DFT results

According to LDA on r²SCAN+rVV10 geometries, a shorted FeCAP made of (001)-oriented Pca21 Hf0.5Zr0.5O2 and (100)-oriented, oxygen-terminated RuO2 electrodes (8 cation planes thick, ordered alloy, rutile RuO2 strained to fit the film, abrupt single-domain model, polarization counted from cubic fluorite, with 1/2 O added for each outermost cation at its top interface, polarized toward the top interface) (remark: not checked against measurements; sensitive to spin in the reference capacitor; the reference film became distorted at an interface) has a top-interface n-type SBH change from its stoichiometric value of 1.79 eV. According to PBEsol on HSE06 geometries, a pair made of an interstitial vanadium atom and a substitutional Au dopant in diamond cubic Si [No. 227] (charge -1, spin 3/2, about C3v symmetry, nucleus: Si with 4 Si at 2.32 to 2.43 Å and 1 V at 2.49 Å, 2.49 Å from the atom with the most spin, mean of 3 alike) (remark: sensitive to the k-mesh) has a N↑ − N↓ in the atom's Voronoi cell of 0.094 electrons. According to r²SCAN+rVV10, a gain peak (mostly the O-H stretch of weakly hydrogen-bonded OH bonded to Hf and Si) in the infrared difference spectrum (after less before, reacting groups only, field normal to the surface, 20 cm-1 line width) of the step (O)2HfCl2* + H2O → (O)2HfCl(OH)* + HCl (earlier: HfCl4 binds at O-H and loses Cl as HCl, then the grafted group loses Cl as HCl to another O-H) on amorphous SiO2 with 4.1 OH per nm² (1.5 nm² cell) (remark: such values missed their lab check in r2SCAN+rVV10; one small patch, and a learned potential made the glass; the product may have lower forms) has a harmonic normal-mode frequency of 3637 cm^-1. At the r²SCAN+rVV10 on rescaled rev-vdW-DF2 geometries level, near-surface diffusion of B deeper into Co/Si-terminated CoSi(100) (1.3 B/nm², most stable site at depth ≤ 2.15 Å → most stable site at 2.15–4.3 Å depth) (remark: not checked against measurements; the slab may have a lower magnetic state; a host atom moved far off its site; metastable, as a structure with a displaced host atom lies lower; the saddle leads to a state with a displaced host atom; not the effective barrier, as the route passes a lower minimum that would trap the atom) shows an energy of the saddle point relative to the starting site, without zero-point energy of 0.84 eV. At the LAK on r²SCAN geometries level, heavily As-doped diamond (Fd-3m, doping concentration 5.5 × 10²¹ cm⁻³, 3.12% of C lattice sites) (periodically repeated neutral dopants, lattice constants fixed at the undoped r2SCAN values, no SOC) (remark: the same calculation in HSE06 missed its lab check) shows an optical effective mass of the undoped host in the rigid-band approximation at the same electron concentration of 0.462 m_0 and a rigid-band unscreened plasma energy of the pristine host at equal electron density of 4.07 eV. At the ωB97M-V//ωB97X-D3(BJ) level, the initial complex formed between Ta(CH3O)2(CH3)Cl2 and CH3OH in the gas phase before protolytic cleavage to Ta(CH3O)3Cl2 and CH4 (in the singlet electronic state) (remark: not checked against measurements) shows a H(298 K) − ΣH(free reactants, 298 K) of -59.4 kJ mol⁻¹. At the DFT (r2SCAN) level, interstitial In near the interface of amorphous HfO2 on amorphous In3GaZn2O8 (5.3 Å into the amorphous HfO2 from interface 1, bonded to 6 O at charge +3, bonded to 1 Hf + 4 O at charge +1) (remark: one site in one model; one charge is only metastable; includes a wider rearrangement of the stack; the defect moves or rebonds away from this site; not converged with the cell's size; the same calculation in HSE06 missed its lab check) shows a +2/+1 CTL referenced to the VBM of amorphous In3GaZn2O8 of 1.25 eV. According to RPBE, Nb_1 on Rh(110) (remark: the same calculation in r2SCAN+rVV10 missed its lab check on barriers; the adatom is metastable, as it's lower once it enters or rearranges the surface) has a surface migration energy by the hopping mechanism, easiest direction of 0.259 eV, a hopping diffusion barrier E_hop along the next-easiest direction after the easiest of 1.634 eV and an exchange-mechanism migration barrier of the adatom at the surface of 0.277 eV.